First-principles data

compound	symmetry	case	functional	volume [Å³/atom]
ordered Hg₀.₅Zn₀.₅S	Cm	(001) plane strained biaxially by +0.8%	PBE	23